Calculated properties

HSE06+D3(BJ) run on Se vacancy with added F near the interface of h-BN on monolayer WSe2, 1.6 Å from interface 1, on the WSe2 monolayer side (remark: one site in one model; includes a wider rearrangement of the stack; this method missed its lab check) finished: transition level above valence band of monolayer WSe2 (+1/0) = 0.76 eV, transition level above valence band of monolayer WSe2 (0/-1) = 1.58 eV
TASK run on V_O near the a-Al2O3/1L-WSe2 interface, interface 2, depth 5.5 Å into a-Al2O3, 3 aluminum neighbors (remark: one site in one model; a metastable level in HSE06; the same calculation in HSE06 missed its lab check) finished: transition level above valence band of monolayer WSe2 (+1/0) = 1.11 eV